Computed values

When ScRh3Si2 (21-31) [P6/mmm, #191] is calculated with DFT-r2SCAN, the work function is 4.6 eV.
We ran r2SCAN+rVV10 on NiSn15Te16 [R3m] and found that its volume is 31 Å³/atom.
We ran DFT-r2SCAN on NaSr5Tl6 [Immm, #71] and found that its net moment is 0.0 μB/atom.
We ran r2SCAN+rVV10 on Sc4GeN3 (10-12) [P63/mmc, #194] and found that its work function is 3.1 eV.